First-principles data

- polar o-phase (Pca21) ZrO2 (001) film with 6 layers of metal ions and vacuum on both sides, polar axis c, with 2 × (O added as a peroxide) on each face per 27 Å² cell, faces named by its polarization as cut: one-shot HSE06 on r2SCAN+rVV10 orbitals and geometries (remark: not checked against measurements; the film left that phase as it relaxed, and what it became depends on the search; rough, as the bare film leaves this phase) ΔE per O added as peroxide (from bare film + O2, ΔE < 0 favourable) 0.280 eV
- a free-standing (011) film of 5 cation layers cut from polar orthorhombic (Pmn21) HfO2, indexed on a 3.4 × 5.1 × 3.8 Å cell, 1×2 cell, with 1 × (O²⁻ added on the positive face and O²⁻ taken off on the negative face) per 87 Å² cell: PBEsol on r2SCAN+rVV10 geometries (remark: not checked against measurements; includes the effect of the field from its faces' net charge; it may have no barrier to the lower form; rough, as the bare film leaves this phase; only metastable) total-energy difference from the pristine slab per charge pair introduced at the surfaces (negative = stabilizing) 4.017 eV
- polar o-phase (Pca21) Hf0.5Zr0.5O2 (001) film with 8 layers of metal ions and vacuum on both sides, 2 O removed per 26 Å² on each side and 2 F added for each one removed, polar axis along [001], Hf and Zr on alternating planes, faces identified by the as-cut polarization: one-shot HSE06 on r2SCAN+rVV10 orbitals and geometries (remark: not checked against measurements; the film left that phase as it relaxed, and what it became depends on the search; rough, as the bare film leaves this phase) E(products) − E(reactants) per O replaced by 2 F when the clean slab reacts with HF and liberates H2O -2.511 eV